Within rev-vdW-DF2, N2H4 adsorbed on Mo(321) precovered with 10.8 F per nm² (1.11 nm² cell) (remark: the layer rearranges into a higher form than its reference, and a lower one may exist) is found to have a shortest N–Mo bond length between adsorbate and surface of 2.29 Å, a d(N–H) in the adsorbate of 1.03 Å and a N–N bond distance in the adsorbate of 1.46 Å.